We ran SevenNet-l3i5 (machine-learned potential) on TiNb2Mn3 [P4/mmm] (+1% uniaxial strain along [100]) and found that its frequency of the lowest Γ-point optical mode (negative values denote imaginary frequencies) is 79.93 1/cm. When monoclinic Cd3N2 (cadmium nitride) [No. 12] (on the lattice of Ca3N2) is calculated with HSEsol, the N(E) within ~0.4 eV of EF is 0.133 states/eV per atom. We ran OFR2 on orthorhombic TiWN2 [No. 59] and found that its N(E) within ~0.2 eV of EF is 0.172 states/eV per atom. We ran DFT-PBEsol on PdSiF6 [R-3m] (remark: doubtful) and found that its volume per atom is 22.5 Å³/atom.